First-principles data

Crystal; Case; Method; Remark; Energy of the transition state relative to the gas-phase reactant [eV]; Energy of the transition state less that on the clean surface, both relative to the gas [eV]
MoOCl₃(ads) → MoCl₃(ads) + O(ads) on Mo(110) at an O precoverage of 10.7 nm⁻²; periodic surface cell of 1.12 square nanometres; r²SCAN+rVV10//rev-vdW-DF2; "the same calculation in rev-vdW-DF2 missed its lab check on clean surfaces' barriers; the layer has a lower arrangement that the search missed; the barrier may be far too high, as the path may not begin at the reactant's lowest pose; the layer rearranges into a higher form than its reference, and a lower one may exist; only an estimate, as no saddle converged"; -1.73; 3.46